* low-density amorphous form of SiO2, one H2 molecule: r²SCAN on r²SCAN+rVV10 geometries (remark: not checked against measurements; the glass is a bond-switching model) solution energy at the lowest site (from the free gas, negative if bound, median over 5 cells) -0.04 eV
* amorphous InGaZnO4, O atom (neighbours Ga at 1.83 Å (which has 4 O), Zn at 2.07 Å (4 O), In at 2.18 Å (5 O); H at 2.06 Å; 2.06 Å from the defect) at interstitial H (charge 0; as H on metal; nearest metals Zn at 2.0 Å, Ga at 2.5 Å, Zn at 2.6 Å, Ga at 2.8 Å and Ga at 3.2 Å): HSE06 on r²SCAN geometries (remark: a learned potential made the glass; the structure isn't a minimum in HSE06; this form is never the stable one in HSE06) isotropic ¹⁷O hyperfine coupling -91.0 MHz, principal ¹⁷O hyperfine value (smallest in size) -67.0 MHz, principal ¹⁷O hyperfine value (middle in size) -68.0 MHz, principal ¹⁷O hyperfine value (largest in size) -137 MHz